First-principles data

When P substituting for one Ti atom 4.2 Å below the (100) surface of TiN is calculated with rev-vdW-DF2, the height of P above the clean surface's top atoms is -4.49 Å, the displacement of P from the lattice site is 0.32 Å, the distance from P to the nearest N is 1.76 Å, the Bader charge of P is 1.99 e and the largest displacement of a host atom is 0.19 Å.